formula  case  theory  remark  specific resistance of one spin channel alone (spin up) [fΩ m²]  specific resistance of one spin channel alone (spin down) [fΩ m²]
substitutional Co (Si site) at the (011) twin boundary of NiSi in the MnP structure  3.01 solutes per nm² of boundary  PBEsol + Landauer transport  the same calculation in r2SCAN missed its lab check on pure metals' clean boundaries; the solute hardly binds there; the solute's site lies off the boundary plane; what a magnetic solute adds depends strongly on the functional; may not be converged  5.71  4.84
Co on the Sc site at the Σ11 (113)[1$\bar{1}$0] symmetric tilt GB in L1_2 Al$_{3}$Sc  1.81 solutes per nm² of boundary  PBEsol + Landauer transport  the same calculation in r2SCAN missed its lab check on pure metals' clean boundaries; the functionals differ widely on the added resistance; what a magnetic solute adds depends strongly on the functional; the functionals differ on the solute's moment; may not be converged; its magnetic state is unsure  3.63  3.63
Ru at the Σ7 (321)[-111] symmetric tilt grain boundary in fcc Cu  substituting for Cu, 4.18 solute atoms per nm²  PBEsol + Landauer transport  the same calculation in r2SCAN missed its lab check on pure metals' clean boundaries; what a magnetic solute adds depends strongly on the functional; the functionals differ on the solute's moment; may not be converged; its magnetic state is unsure  1.50  1.50
Mn at the Σ13 (431) symmetric tilt boundary with a [$\bar{1}$11] tilt axis in bcc molybdenum  Mo-site substitution, solute areal density 3.95 nm⁻²  r2SCAN + Landauer transport  this method missed its lab check on pure metals' clean boundaries; what a magnetic solute adds depends strongly on the functional; the functionals differ on the solute's moment; may not be converged  1.80  1.83
Mn at the Σ7 (0001) twist grain boundary in hcp Ru  substituting for Ru, 0.75 solute atoms per nm²  LDA + Landauer transport  the same calculation in r2SCAN missed its lab check on pure metals' clean boundaries; what a magnetic solute adds depends strongly on the functional; may not be converged  1.25  1.29
Mn at the Σ9 (114)[1-10] symmetric tilt grain boundary in fcc Rh  substituting for Rh, 0.82 solute atoms per nm²  r2SCAN + Landauer transport  this method missed its lab check on pure metals' clean boundaries; what a magnetic solute adds depends strongly on the functional; may not be converged  0.899  0.907
(33$\bar{6}$5) twin grain boundary in WC-structured TaN  -  LDA + Landauer transport  the same calculation in r2SCAN missed its lab check on pure metals' clean boundaries; a lower structure may exist; sensitive to the cell, as the crystal has few channels; its magnetic state is unsure  91.2  91.2
cobalt at the Σ3 (111) coherent twin boundary with a [1$\bar{1}$0] tilt axis in fcc iridium  Ir-site substitution, solute areal density 1.3 nm⁻²  LDA + Landauer transport  the same calculation in r2SCAN missed its lab check on pure metals' clean boundaries; the functionals differ widely on the added resistance; what a magnetic solute adds depends strongly on the functional; may not be converged  0.306  0.203